Simulation summary

| formula | symmetry | system | functional | remark | result |
|---|---|---|---|---|---|
| monoclinic IGZO | P2/m | N–vacancy complex (N<sub>O</sub>–V<sub>O</sub>), Ga and Zn ordered in rows, charge 0, spin 1/2, on the O site with 2 Ga and 2 Zn at a mean 1.99 Å and the O site with 2 Ga and 2 Zn at a mean 2.03 Å, about C1 symmetry, nucleus: In with 6 O at 2.15 to 2.23 Å, 3.64 Å from the atom with the most spin | HSE06 | this charge is never the stable one | indium-115 quadrupole coupling constant eQV_zz/h 156 MHz; asymmetry parameter η 0.76; spin density integrated over the atom's Voronoi cell 0.004 electrons; s contribution to the site's PAW-sphere spin magnetisation 0.003 electrons; p-orbital spin population in the atom's PAW sphere 0.001 electrons; d-orbital spin population in the atom's PAW sphere 0.001 electrons |
| bixbyite indium oxide | Ia-3 | vacancy on the In sublattice (V<sub>In</sub>), charge 0, spin 1/2, on the In site with 6 O at a mean 2.19 Å, about C2 symmetry, nucleus: In with 6 O at 2.13 to 2.47 Å, 2.47 Å from the atom with the most spin, mean of 2 alike | DD-PBE0 on HSE06 geometries | - | indium-115 quadrupole coupling constant eQV_zz/h 216 MHz; spin density integrated over the atom's Voronoi cell -0.001 electrons |